diamond cubic Si [Fd-3m], Se on Si's site next to a vacancy of Si, charge +1, spin 1/2, about Cs symmetry, nucleus: Si with 4 Si at 2.35 to 2.36 Å, 5.92 Å from the atom with the most spin, mean of 2 alike
functional: DD-PBE0 on HSE06 geometries
site spin magnetisation (Voronoi-cell integration): 0.016 electrons